Relaxed structures from a DFT study of interstitial O near the interface of monoclinic HfO2(001) on amorphous SiO2

They can include metastable forms and reference structures, such as a clean host or a free molecule. Learned potentials proposed many of the starting structures, and made any amorphous part.

A periodic cell (Hf100O357Si78, charge -2), relaxed in HSE06:
535
Lattice="11.5873 11.5557 0 -11.3424 11.5557 0 0 0 26.6217" pbc="T T T"
O -0.798 13.431 0.048
O 3.06 20.162 0.033
O -0.961 1.805 0.117
O 0.514 4.065 0.059
O 2.889 8.616 0.082
O 7.966 8.808 0.118
O -3.482 8.926 0.114
O -8.006 11.301 0.098
O 1.183 6.723 0.207
O 3.449 11.284 0.178
O 1.4 18.283 0.197
O 6.273 15.582 0.303
O -5.219 15.691 0.307
O -1.846 5.285 0.526
O 0.609 9.297 0.497
O -8.563 13.835 0.511
O 0.748 20.84 0.498
O -5.94 7.023 0.649
O -3.854 11.837 0.64
O 7.595 11.823 0.62
O 2.945 13.996 0.609
O -1.725 16.828 0.573
Hf -5.739 11.427 0.684
Hf 5.707 11.361 0.693
O 5.458 6.997 0.774
Hf 3.74 18.246 0.768
Hf 3.545 6.778 0.948
Hf -1.439 9.031 0.968
Hf -1.328 20.545 0.97
Hf 0.788 2.216 1.23
Hf -3.733 4.458 1.244
Hf 0.966 13.754 1.151
Hf -3.61 16.036 1.242
Hf 9.248 12.339 1.425
Hf -2.151 12.369 1.376
Hf -6.632 14.74 1.395
Hf 4.852 14.672 1.406
Hf -9.031 10.061 1.54
Hf 2.423 10.104 1.535
Hf 0.123 5.583 1.58
Hf -4.622 7.998 1.64
Hf 0.281 17.123 1.554
Hf 6.829 7.969 1.691
O 3.605 4.893 1.767
O -10.131 11.853 1.782
O 1.334 11.863 1.816
O -3.029 14.246 1.804
O 8.461 14.238 1.84
O 3.789 16.487 1.791
O -5.612 9.726 1.865
O 5.867 9.691 1.937
O -0.827 7.355 2.008
O -0.686 18.899 2.001
O -3.713 6.174 2.44
O -1.323 10.694 2.4
O 10.135 10.671 2.4
O -5.873 12.998 2.362
O 0.91 3.77 2.542
O -8.178 8.341 2.544
O 5.663 13.005 2.492
O 1.045 15.331 2.501
O -3.599 17.703 2.475
O 3.294 8.346 2.57
O 8.632 8.648 2.725
O -2.839 8.671 2.713
O -0.514 13.298 2.716
O -0.624 1.73 2.751
O 1.671 6.265 2.826
O 3.868 10.95 2.83
O -7.609 10.95 2.789
O -5.047 15.563 2.826
O 6.472 15.584 2.847
O 1.759 17.807 2.85
O -1.132 5.114 3.234
O -7.808 14.396 3.232
O -0.997 16.666 3.223
O 1.25 9.73 3.279
O -3.175 12.118 3.272
O 8.292 12.106 3.311
O 3.684 14.398 3.267
O 1.376 21.276 3.256
O -5.577 7.57 3.444
O 5.898 7.562 3.509
Hf -11.113 11.535 3.648
Hf 0.353 11.559 3.648
Hf 2.619 4.615 3.695
Hf -1.972 6.967 3.698
Hf -6.629 9.33 3.723
Hf -4.178 13.836 3.674
Hf 7.267 13.835 3.712
Hf 2.761 16.174 3.668
Hf -1.824 18.504 3.702
Hf 4.844 9.336 3.761
Hf -7.367 12.596 4.029
Hf 1.768 7.935 4.122
Hf -2.791 10.307 4.08
Hf 8.675 10.284 4.106
Hf 4.118 12.598 4.064
Hf -0.461 14.902 4.117
Hf 1.904 19.469 4.107
Hf -0.603 3.347 4.159
Hf -5.145 5.693 4.16
Hf -5.019 17.231 4.18
O -4.807 10.024 4.445
O -9.4 12.329 4.421
O 2.072 12.338 4.431
O -2.59 3.03 4.531
O 4.324 5.378 4.486
O 6.666 10.021 4.483
O -2.476 14.598 4.494
O 4.455 16.939 4.496
O -0.239 7.554 4.568
O -0.111 19.114 4.57
O -0.921 10.546 5.047
O -5.475 12.868 5.027
O 1.309 3.629 5.104
O -3.248 5.926 5.111
O -7.814 8.243 5.148
O 10.555 10.546 5.051
O 6.006 12.862 5.101
O 1.435 15.186 5.087
O -3.118 17.483 5.117
O 3.641 8.241 5.167
O -0.303 1.46 5.349
O -7.081 10.711 5.344
O -0.187 13.018 5.328
O 2.07 6.066 5.417
O -2.511 8.378 5.369
O 4.393 10.708 5.378
O -4.727 15.327 5.385
O 6.733 15.327 5.401
O 2.199 17.629 5.42
O -2.379 19.933 5.382
O 1.366 8.963 5.926
O -3.183 11.301 5.913
O 8.294 11.284 5.941
O -7.74 13.593 5.903
O 3.728 13.589 5.934
O -0.833 15.933 5.943
O 1.495 20.525 5.908
O -0.959 4.384 5.962
O -5.503 6.609 6.038
O 5.962 6.584 6.058
Hf 1.599 1.732 6.285
Hf -2.976 4.051 6.345
Hf -0.611 8.619 6.333
Hf -5.178 10.956 6.279
Hf 6.293 10.959 6.312
Hf 1.72 13.293 6.277
Hf -2.843 15.608 6.329
Hf -0.477 20.174 6.339
Hf 3.932 6.355 6.373
Hf 4.058 17.908 6.37
Hf -8.357 9.65 6.732
Hf 3.108 9.651 6.749
Hf -1.434 11.97 6.697
Hf 10.034 11.971 6.715
Hf -6.018 14.305 6.709
Hf 5.451 14.303 6.736
Hf 0.777 5.063 6.786
Hf -3.762 7.347 6.781
Hf 0.9 16.618 6.772
Hf -3.636 18.901 6.789
O -9.324 11.442 7.05
O 2.135 11.439 7.046
O 4.368 4.529 7.142
O -4.744 9.125 7.102
O 6.723 9.118 7.12
O -2.37 13.787 7.125
O 9.098 13.788 7.149
O -0.149 6.853 7.238
O 4.498 16.09 7.152
O -0.024 18.409 7.237
O -0.586 10.278 7.642
O 1.652 3.352 7.714
O -5.134 12.603 7.651
O 6.337 12.599 7.692
O 1.777 14.913 7.71
O -0.459 21.831 7.651
O -2.894 5.657 7.767
O -7.463 7.962 7.762
O 4.003 7.954 7.773
O -2.768 17.209 7.76
O -6.677 10.518 7.928
O 4.79 10.514 7.949
O 0.227 12.847 7.944
O 0.109 1.284 7.961
O 2.452 5.914 8.041
O -2.109 8.192 8.032
O -4.316 15.177 7.986
O 7.15 15.177 8.004
O 2.574 17.474 8.041
O -1.984 19.745 8.046
O 2.011 9.3 8.516
O -2.518 11.633 8.509
O 8.953 11.631 8.53
O -7.059 13.985 8.535
O 2.127 20.852 8.501
O -0.311 4.703 8.622
O 4.412 13.991 8.56
O -0.185 16.261 8.612
O -4.801 7.034 8.676
O 6.671 7.032 8.685
Hf -5.798 8.806 8.932
Hf 5.672 8.803 8.947
Hf -10.377 11.105 8.88
Hf 1.088 11.114 8.87
Hf -3.43 13.424 8.891
Hf 8.033 13.419 8.91
Hf 3.325 4.205 8.969
Hf 3.444 15.766 8.971
Hf -1.235 6.509 9.062
Hf -1.109 18.063 9.067
Hf 4.825 12.149 9.298
Hf -6.641 12.15 9.277
Hf 0.157 2.89 9.375
Hf -4.369 5.206 9.434
Hf -2.089 9.833 9.351
Hf 9.375 9.828 9.37
Hf 0.283 14.451 9.366
Hf -4.238 16.756 9.421
Hf 2.605 19.11 9.45
Hf 2.491 7.552 9.455
O -4.076 9.537 9.727
O 7.39 9.534 9.749
O -8.636 11.809 9.672
O 2.824 11.82 9.666
O -1.827 2.426 9.884
O 0.527 7.098 9.923
O -1.705 13.992 9.862
O -6.244 16.45 9.859
O 5.211 16.459 9.863
O 0.644 18.662 9.93
O -0.213 10.134 10.198
O -4.76 12.4 10.248
O -0.092 21.686 10.216
O 2.016 3.18 10.303
O 6.709 12.395 10.274
O 2.141 14.738 10.306
O -2.509 5.373 10.392
O -7.048 7.741 10.389
O 4.425 7.736 10.395
O -2.379 16.913 10.368
O -6.328 10.231 10.51
O 5.136 10.226 10.524
O 0.583 12.549 10.545
O -4.009 14.844 10.521
O 7.455 14.843 10.536
O 0.465 0.988 10.56
O 2.835 5.597 10.633
O 2.945 17.162 10.635
O -1.773 7.91 10.727
O -1.657 19.46 10.752
O 2.109 8.826 11.112
O -2.501 10.955 11.131
O -7.029 13.18 11.061
O 4.436 13.164 11.083
O 2.225 20.399 11.102
O 8.966 10.954 11.152
O -0.092 15.429 11.249
O -0.218 3.864 11.256
O -4.757 6.123 11.513
Hf -9.022 12.772 11.526
Hf 2.435 12.767 11.527
O -4.623 17.68 11.527
Hf -2.258 3.615 11.589
Hf 4.714 5.925 11.621
Hf -4.407 10.461 11.6
Hf 7.056 10.468 11.617
Hf -2.129 15.188 11.57
Hf 4.821 17.489 11.621
Hf 0.112 8.245 11.709
Hf 0.22 19.815 11.719
Hf -0.715 11.532 11.827
Hf 10.748 11.542 11.849
Hf -5.219 13.76 11.785
Hf 6.246 13.756 11.803
Hf -7.625 9.479 11.891
Hf 3.849 9.466 11.907
Hf 1.544 4.596 12.025
Hf 1.672 16.155 12.032
O 3.005 11.135 12.336
Hf -3.059 7.029 12.371
O -3.949 8.76 12.369
O 7.513 8.773 12.405
O -8.459 11.147 12.354
Hf -2.953 18.599 12.434
O -6.332 15.427 12.481
O 5.114 15.415 12.468
O 1.46 6.857 12.563
O 1.564 18.453 12.584
O -0.465 9.831 12.699
O -0.332 21.402 12.726
O 2.538 2.9 12.841
O -1.709 13.211 12.79
O 9.738 13.207 12.825
O 2.655 14.453 12.846
O -4.14 12.238 12.871
O 7.313 12.235 12.896
O -7.474 7.74 13.005
O 3.999 7.7 13.001
O -3.731 14.637 13.025
O 7.723 14.634 13.048
O -2.125 4.946 13.067
O -6.019 10.533 13.084
O 5.444 10.52 13.089
O 0.806 12.2 13.148
O -2.007 16.515 13.066
O -0.983 7.066 13.176
O -10.671 12.22 13.177
O -0.881 18.64 13.218
O 3.283 5.38 13.269
O 3.396 16.98 13.252
Si -7.353 14.693 13.537
Si 4.116 14.667 13.536
Si 2.71 6.872 13.586
O -6.565 13.186 13.587
O 4.888 13.163 13.619
Si -3.097 13.274 13.634
O 0.582 16.347 13.648
Si 2.824 18.467 13.592
O 0.463 4.777 13.652
Si 8.346 13.271 13.675
Si -0.894 5.572 13.93
Si -0.776 17.133 13.94
Si -6.316 11.642 14.226
O -3.403 6.913 14.344
O 1.584 9.801 14.253
Si 5.146 11.61 14.253
O 1.705 21.401 14.302
O -3.325 18.48 14.407
Si -10.658 11.302 14.498
Si 0.82 11.267 14.461
O 4.033 15.167 15.015
O 2.284 7.391 15.057
O -0.688 11.014 15.051
O 3.904 11.04 15.066
O 10.778 11.037 15.113
O -7.551 11.121 15.08
O -7.464 15.089 15.055
O 2.414 18.991 15.072
O -3.148 13.271 15.258
O 8.271 13.258 15.294
O 6.243 11.8 15.405
O -5.207 11.852 15.367
O -1.108 5.338 15.519
Si 1.601 8.787 15.53
O -2.498 9.099 15.503
O 9.019 9.078 15.505
O -0.989 16.877 15.527
Si 1.749 20.387 15.576
Si -3.242 7.663 15.743
O 1.626 11.937 15.71
O -9.845 11.991 15.74
Si -3.105 19.232 15.803
O 0.058 8.643 15.959
Si -1.126 9.765 15.998
O 0.225 20.258 16.073
Si -0.999 21.341 16.06
Si -4.464 12.992 16.217
Si 2.893 11.11 16.311
Si -8.564 11.175 16.317
Si 6.964 12.948 16.277
O -4.701 7.899 16.366
O 6.043 14.286 16.438
O -5.348 14.35 16.413
O 6.83 7.973 16.507
Si 4.654 15.131 16.494
Si -6.742 15.191 16.483
O -8.962 9.636 16.69
O 2.45 9.575 16.665
O 4.774 5.214 16.753
O 4.849 16.688 16.854
O -2.437 6.896 16.952
O -2.277 18.444 16.986
Si -1.231 5.827 17.054
Si -1.086 17.358 17.067
O 3.491 14.48 17.379
O 0.17 6.5 17.495
O -1.29 10.299 17.492
O 10.087 10.307 17.547
O -7.806 14.587 17.526
O 0.333 18.004 17.498
O -6.894 7.724 17.612
O -7.958 11.949 17.582
O 3.518 11.857 17.568
O 4.621 7.761 17.688
Si -5.407 8.383 17.717
O -4.17 12.391 17.683
O 7.279 12.379 17.739
O -5.232 9.983 17.762
Si 4.233 6.207 17.925
Si 6.113 8.405 17.876
O 6.286 9.979 18.033
Si 4.348 17.731 17.985
O 2.652 6.074 18.11
O -1.479 4.694 18.223
O -1.353 16.227 18.236
O 2.781 17.584 18.262
Si 3.146 13.237 18.354
Si -8.295 13.321 18.384
O 1.473 1.804 18.703
Si 1.197 6.342 18.725
Si -4.501 11.116 18.659
O 1.559 13.183 18.655
Si 1.302 17.909 18.783
Si 6.918 11.23 18.88
O -4.778 7.848 19.116
Si -1.483 10.567 19.061
Si 9.963 10.65 19.11
O 5.008 5.676 19.239
O 6.683 7.712 19.243
O -3.087 10.687 19.323
O 5.208 17.334 19.282
O -0.697 11.916 19.432
O 10.857 11.965 19.377
O 8.402 10.828 19.478
O 0.715 5.088 19.619
O 1.18 7.659 19.624
O 4.068 13.431 19.609
O 1.301 19.306 19.571
Si -0.751 4.402 19.679
O -7.409 13.346 19.716
Si -0.651 15.91 19.701
O 0.739 16.742 19.743
Si 0.344 1.506 19.837
O -5.59 11.414 19.811
Si 0.463 12.971 19.83
O -0.861 9.34 19.918
O -0.517 2.849 20.024
O 5.841 11.576 19.98
O -0.34 14.364 19.97
O -0.687 21.016 19.979
Si 6.149 6.444 20.079
Si -5.235 6.611 20.05
O -3.943 5.707 20.323
O -9.706 10.126 20.43
O 1.658 10.07 20.379
O -3.965 17.012 20.371
Si 0.592 8.872 20.487
Si 0.762 20.498 20.484
Si -6.572 12.355 20.669
O -1.573 5.015 20.929
Si 4.825 12.674 20.851
O -1.566 16.382 20.955
O 6.262 13.588 21.117
O 1.235 12.481 21.17
O -10.199 12.562 21.179
O 3.749 11.371 21.263
O -5.916 7.092 21.447
O 5.437 6.809 21.496
Si 2.183 11.165 21.481
O -7.713 11.543 21.516
O -5.541 13.244 21.523
Si -3.041 5.203 21.565
Si -9.317 11.236 21.555
Si -3.025 16.535 21.593
O 5.502 16.06 21.832
O 0.448 8.429 22.044
O -6.128 15.734 21.992
O 0.643 20.026 22.034
O 4.035 13.576 22.108
O -3.612 15.104 22.146
O -3.616 3.812 22.173
Si 6.448 14.758 22.182
Si -5.116 14.53 22.376
Si 5.203 17.493 22.495
Si 5.007 5.682 22.569
O -3.082 6.365 22.716
O -3.066 17.673 22.77
O 1.72 10.524 22.938
O -9.785 10.605 22.995
O 3.675 17.644 22.961
O 3.511 5.796 23.1
Si 0.745 9.294 23.381
Si 0.854 20.873 23.392
Si 4.354 13.935 23.616
O 5.982 14.201 23.653
O -5.469 6.059 23.823
O -5.298 14.009 23.905
O -5.389 17.375 23.873
Si -4.033 6.734 23.987
O -0.67 9.777 23.99
Si -3.99 18.124 24.041
O -0.579 21.333 23.951
O -4.232 8.306 24.248
O 3.681 15.291 24.182
O 1.574 16.769 24.212
O 7.119 8.141 24.26
O 10.261 12.224 24.34
O -0.976 12.258 24.325
O 0.127 14.546 24.34
Si 3.179 16.804 24.266
O -0.231 2.954 24.43
O 1.679 4.671 24.371
O 8.279 10.383 24.51
O -3.108 10.568 24.533
O 3.676 12.796 24.545
Si 3.194 5.151 24.56
O 1.343 8.365 24.574
O -7.817 12.951 24.592
O 1.471 19.965 24.578
O -0.884 16.902 24.734
O -0.788 5.469 24.767
Si 9.805 10.737 24.805
Si -1.551 10.827 24.815
Si -6.552 13.963 24.9
O -7.235 15.411 24.912
Si 0.423 15.994 24.989
Si 0.306 4.337 25.075
Si -0.37 1.581 25.218
Si -0.026 13.2 25.199
O -3.342 6.086 25.312
Si 7.283 9.378 25.307
Si -4.108 9.535 25.296
O -3.306 17.586 25.418
O 3.686 17.472 25.622
O 3.452 6.181 25.716
O -5.471 10.277 25.689
O -10.21 12.602 25.68
Si -1.799 6.206 25.784
O 5.95 10.131 25.751
O 1.423 12.786 25.827
Si -1.734 17.715 25.814
O -1.315 7.701 26.032
Si -8.577 12.621 25.988
O -1.184 19.195 26.024
Si 3.361 12.782 26.127
Si 1.393 8.2 26.173
Si 1.543 19.762 26.174
O 9.991 10.724 26.417
O -1.43 10.806 26.442
O -6.143 13.374 26.372
O 5.015 13.144 26.592
O 0.687 15.719 26.592
